DFT results

| Formula | Space group | Functional | Result |
|---|---|---|---|
| Sn6Sb2TeSe3 | P-1 | optPBE-vdW | average DOS within approximately ±0.4 eV of the Fermi level 0.493 states/eV per atom |
| MgPt2Ni | P4/mmm | r2SCAN+rVV10 | average DOS within approximately ±0.4 eV of the Fermi level 0.629 states/eV per atom; spin polarisation near the Fermi level -41.99 %; largest single-site spin moment (m_max) 0.892 μB |